First-principles data

HSE06-D3(BJ)//r2SCAN+rVV10 with a ωB97M-V cluster correction gives the etch step (*Ge)2(*GeH)GeH + H2O(g) + H2O(g) → (*Ge)2GeH(OH) + *GeH2 + H2O(g) (H2O breaking the Ge-Ge dimer bond, with a second H2O as the proton's relay) on H-terminated Ge(100)-(2×1) (one H per dimer atom) (lateral cell size: 1.28 nm²) (remark: not checked against measurements) a total binding energy of the two coadsorbed reactants relative to the free molecules and surface (negative if bound) of -0.54 eV, an E_rxn (non-interacting products minus non-interacting reactants) of 0.03 eV, an adsorbed product complex energy with respect to the isolated reactants of -0.32 eV and an energy required to desorb the volatile reaction product of 0.35 eV. HISS predicts that a Si vacancy (V_Si) near the interface of a coherent Si₀.₅Ge₀.₅ film on Si(001) (2.1 Å into the Si0.5Ge0.5 from interface 1, at a site bonded to 2 Ge + 2 Si, Fermi level at the VBM of Si0.5Ge0.5, against Si) (remark: one site in one model; a nearby site is lower; a lower state of another sort isn't counted; not checked against measurements) has a ΔHf (q = 0) of 3.99 eV. harmonic transition-state theory on r2SCAN+rVV10//rev-vdW-DF2 gives the dissociation of adsorbed BN into adsorbed B and N on the Ni-terminated δ-Ni₂Si(100) surface (lattice parameters b < a < c) (remark: the same calculation in rev-vdW-DF2 missed its lab check on barriers; the saddle has no imaginary mode on a rigid slab; the surface itself rearranges) a log10 k_fwd (s⁻¹) at 200 °C of -8.5, a log10 k_fwd (s⁻¹) at 300 °C of -4.8, a log10 k_fwd (s⁻¹) at 400 °C of -2.2 and a log10 of the reverse reaction rate per site in s⁻¹ at unit coverages and 300 °C of 5.4. HSE06 on r2SCAN geometries gives an O atom (bonded to 1 In and 2 Ga at 1.84 to 2.24 Å) in InGaZnO₄ (amorphous, low density, 4.75 g/cm³) (defect-free quenched configuration #3) (remark: such values missed their lab check; a learned potential made the glass) a ¹⁷O NMR quadrupolar coupling parameter C_Q of 5.57 MHz.